Computed values

DFT (LDA) predicts that ordered MgS$_{0.5}$Se$_{0.5}$ (No. 115) (+2.4% uniaxial strain along [001]) has a V/N of 23.7 Å³/atom. DFT (r2SCAN) predicts that MoRu$_2$Ni$_2$ (No. 107) (+3% shear strain between [001] and [110]) has a computed energy gap of 0.00 eV.